At the PBEsol on HSE06 geometries level, a H_i-Sr_Hf pair in o-HfO2 [Pca21] (charge 0, spin 1/2, about C1 symmetry, nucleus: Hf with 7 O at 2.02 to 2.24 Å, 3.1 Å from the atom with the most spin) (remark: this charge is never the stable one; the electron may be partly the host's own) shows a ∫(ρ↑ − ρ↓) dV over the atom's Voronoi cell of -0.004 electrons.